Simulation summary

| Crystal | System | Theory | Remark | Result |
|---|---|---|---|---|
| gaseous Si(OEt) | name: ethoxosilicon | binary-encounter-Bethe (BEB) theory on G0W0 levels//ωB97X-D3(BJ) | not checked against measurements | electron-impact ionisation rate coefficient for Maxwellian electrons at kT = 2 eV 9.2e-16 m³/s; electron-impact ionisation rate coefficient for Maxwellian electrons at kT = 3 eV 4.5e-15 m³/s; electron-impact ionisation rate coefficient for Maxwellian electrons at kT = 5 eV 2.1e-14 m³/s; electron-impact ionisation rate coefficient for Maxwellian electrons at kT = 10 eV 8.9e-14 m³/s |
| gaseous MoCl3 | name: molybdenum trichloride | binary-encounter-Bethe (BEB) theory on G0W0 levels//ωB97X-D3(BJ) | not checked against measurements | electron-impact ionisation rate coefficient for Maxwellian electrons at kT = 2 eV 3.7e-16 m³/s; electron-impact ionisation rate coefficient for Maxwellian electrons at kT = 3 eV 3.2e-15 m³/s; electron-impact ionisation rate coefficient for Maxwellian electrons at kT = 5 eV 2.2e-14 m³/s; electron-impact ionisation rate coefficient for Maxwellian electrons at kT = 10 eV 1.1e-13 m³/s |
| gaseous MoO2Br | name: bromodioxomolybdenum | binary-encounter-Bethe (BEB) theory on G0W0 levels//ωB97X-D3(BJ) | not checked against measurements | electron-impact ionisation rate coefficient for Maxwellian electrons at kT = 2 eV 2.2e-16 m³/s; electron-impact ionisation rate coefficient for Maxwellian electrons at kT = 3 eV 2.1e-15 m³/s; electron-impact ionisation rate coefficient for Maxwellian electrons at kT = 5 eV 1.4e-14 m³/s; electron-impact ionisation rate coefficient for Maxwellian electrons at kT = 10 eV 7.7e-14 m³/s |
| gaseous HfF(NMe2)3 | name: tris(dimethylamido)fluorohafnium | binary-encounter-Bethe (BEB) theory on Hartree-Fock orbitals with an ωB97M-V threshold | not checked against measurements | electron-impact ionisation rate coefficient for Maxwellian electrons at kT = 2 eV 1e-15 m³/s; electron-impact ionisation rate coefficient for Maxwellian electrons at kT = 3 eV 6.4e-15 m³/s; electron-impact ionisation rate coefficient for Maxwellian electrons at kT = 5 eV 3.7e-14 m³/s |